| formula | space group | theory | total magnetic moment per atom [μB per atom] |
|---|---|---|---|
| NbFeGe2 | P4/nmm, No. 129 | DFT-r2SCAN | 0.00 |